Simulation summary

| Formula | Space group | Case | Method | Remark | Result |
|---|---|---|---|---|---|
| K2YbCl4 | I4/mmm, tetragonal | - | HSE06 | - | formation energy per atom -2.2 eV per atom |
| Ag2GaBO4 | I-4 | - | N12-SX | without LO-TO splitting | ω_max(Γ) 899 cm^-1 |
| In2Ga2NSb3 | P3m1, trigonal | on the lattice of In2Al2NSb3 | LDA | - | calculated E_gap 0.0 eV |
| SrCaTi2O6 | Pmc21 | - | HSE06 | - | atomic volume 12 Å³/atom |